Computed values

MoCl5 adsorbed on a full inhibitor layer of ethanol (bound by EtOH + OH* → C2H5O* + H2O; 3.4 per nm²), less one molecule per cell, on OH-terminated amorphous SiO2 (4.1 OH nm⁻²) (1.45 nm² cell) was studied in transition-state theory on r²SCAN+rVV10 (remark: not checked against measurements; one patch of a glass that a learned potential made; the slab has a lower form; with estimated vibrations), where its Arrhenius activation energy for molecular desorption (400 °C) equals 1.02 eV, its log10 of the desorption prefactor of the molecularly adsorbed species in s⁻¹ at 400 °C equals 17.6, its base-10 logarithm of the rate constant for desorption of the intact molecule in s⁻¹ at 250 °C equals 7.7, its base-10 logarithm of the rate constant for desorption of the intact molecule in s⁻¹ at 400 °C equals 9.9 and its base-10 logarithm of the rate constant for desorption of the intact molecule in s⁻¹ at 550 °C equals 11.3.